Computed values

When La<sub>8</sub>PdCu<sub>2</sub> (C2/m) is calculated with r²SCAN, the calculated electronic band gap is 0.0 eV.